Calculated properties

formula & space group & method & bulk modulus [GPa] \\
\hline
BaSr$_{2}$Y$_{2}$Cu$_{2}$PtO$_{10}$ & Cm, monoclinic & DFT-r2SCAN & 115 \\